Crystal & Symmetry & Theory & r2SCAN-calculated ε_inf \\
\hline
Ga2Se5 (gallium selenide) & C2/m, No. 12 & r²SCAN & 9.46 \\